Crystal; Symmetry; Method; Average volume per atom [Å³ per atom]
LaRh4Ga6; P-6m2; r²SCAN; 16.6